Computed values

ordered Hf$_{0.5}$Zr$_{0.5}$O$_2$ (space group Pc), complex of a Mg dopant on a Hf site and a Ta dopant on a Hf site ($\mathrm{Mg_{Hf}}$–$\mathrm{Ta_{Hf}}$), polar orthorhombic phase, Hf and Zr in alternate (001) planes, charge -1, atom: Ta with 7 O at 1.87 to 2.25 Å, part of the defect by HSE06 ΔSCF on r2SCAN geometries (remark: such values missed their lab check, which had only other elements; the frozen core may make Ta's shifts 10 to 20% too large) -> Ta 4f core-level shift with respect to Ta_Hf in the +1 charge state -0.43 eV